Cu2V6CO [P4/mmm] | MACE-MPA-0 (machine-learned potential) (remark: without LO-TO splitting) | top optical phonon 608 cm⁻¹
PbSiGe2 [P3m1] | GGA-PBE (remark: doubtful: it includes the strain energy of another functional's geometry) | energy of formation 0.28 eV per atom
InSbTe3 [Cm], under an applied pressure of 0.5 GPa | PBE+D3 | volume 38.1 Å³ per atom
15R-ZnS [R3m], -1% biaxial strain in the (0001) plane | GGA-PBE | strain normal to the (0001) plane 0.593 %
Co2Ir [P-3m1] | MACE-MPA-0 (machine-learned potential) (remark: not the ground state; without LO-TO splitting) | top optical phonon 236 cm⁻¹
ordered Hf0.25Zr0.75O2 [I-42m], (110) in-plane biaxial strain of +1.6% | GGA-PBE | strain normal to the (110) plane -1.348 %
Zr2Pb4Sb2O13 [Imm2], ε_[100] = -2.4%, uniaxial | r²SCAN (remark: doubtful) | hole mass (harmonic mean over directions) 0.962 m_e
VZrN2 [R-3m], under an applied pressure of 8 GPa | vdW-DF-cx | density of states within about 0.2 eV of the Fermi level 0.480 states/eV per atom | mean Fermi velocity 4.467 10⁵ m/s
NbW6MoPt4 [Pm], +1% biaxial strain in the (010) plane | GGA-PBEsol | volume 15.8 Å³ per atom
InSbSeTe2, free-standing 2D crystal | HSE03 (remark: doubtful) | ionization potential 5.05 eV
LuYO3 [I4/mcm] | SevenNet-0 (machine-learned potential) | energy of formation -3.30 eV per atom
rutile TiO2 [P42/mnm] | r²SCAN | energy relative to the P21/c structure -26.47 meV/atom
ordered Mg0.5Zn0.5HfO3 [R3] | SevenNet-l3i5 (machine-learned potential) (remark: without LO-TO splitting) | top optical phonon 635 cm⁻¹
Li2RhInO4 [P-3m1] | AM05 | theoretical band gap 0.31 eV
cubic perovskite AlLaO3, (001) biaxial strain, ε_∥ = +2.4%, ε_⊥ = 0 | r²SCAN+rVV10 | theoretical band gap 3.67 eV [expt.: unstrained AlLaO3 (amorphous): band gap = 5.6 eV]
Ru2Ta [Fd-3m] | PET-OMAD-S (machine-learned potential) | energy of formation -0.07 eV per atom
Mg2STe [P3m1] | GGA-PBEsol | energy of formation -1.06 eV per atom
Cd2AsI [R-3m], (10-10) in-plane biaxial strain of -1% | PET-OMat-S (machine-learned potential) | energy relative to the unstrained cell 0.771 meV/atom | mean in-plane stress, positive in tension -0.478 GPa
alpha-MnTe | GGA-PBE | energy of formation -0.17 eV per atom [expt.: formation enthalpy = -108.7 kJ/mol (298 K)]
Mo2WSi6 [C222], (010) in-plane biaxial strain of +2% | r²SCAN | energy relative to the unstrained cell 16.51 meV/atom | mean in-plane stress, positive in tension 9.767 GPa
Fe2CoPtNi4 [Pmm2], +3% uniaxial strain along [010] | MACE-MPA-0 (machine-learned potential) | volume 12.0 Å³ per atom
ZrS2 [P42/nmc] | GGA-PBEsol | volume 20.0 Å³ per atom
LuSi2TaO8 [I-4], (001) in-plane biaxial strain of +2.4% | GGA-PBE (remark: doubtful) | hole mass (harmonic mean over directions) 1.545 m_e
ilmenite-type NbNaO3 | GLLB-SC (remark: doubtful) | hole mass (harmonic mean over directions) 3.426 m_e
PtHfSi2 [Pmc21], (010) biaxial strain, ε_∥ = -3.6%, ε_⊥ = 0 | GGA-PBE | density of states within about 0.2 eV of the Fermi level 0.450 states/eV per atom | energy relative to the unstrained cell 42.27 meV/atom | mean in-plane stress, positive in tension -12.37 GPa
Ag3Br2I [P-6m2] | GGA-PBEsol | lowest optical phonon at the zone centre (negative if imaginary) -26.39 cm⁻¹
Bi4S3Te3, sheet | GGA-PBE (remark: doubtful) | electron affinity 4.27 eV
L10 FeNi [P4/mmm], (100) in-plane biaxial strain of +1.5% | GGA-PBEsol | lowest optical phonon at the zone centre (negative if imaginary) 200.3 cm⁻¹
Fe3Co2 [Fmmm], -1% biaxial strain in the (100) plane | MEAM (force field) | energy relative to the unstrained cell 1.289 meV/atom | mean in-plane stress, positive in tension -1.760 GPa
ZnRhY2 [P4/mmm], (001) in-plane biaxial strain of -1.5% | MACE-MPA-0 (machine-learned potential) | lowest optical phonon at the zone centre (negative if imaginary) 83.35 cm⁻¹
ZrCuLi2NaSe4 [P-42m] | GGA-PBE | volume 26.9 Å³ per atom
hexagonal BN, (0001) in-plane biaxial strain of -3% | GFN1-xTB (tight binding) | mean electron mass 0.70 electron masses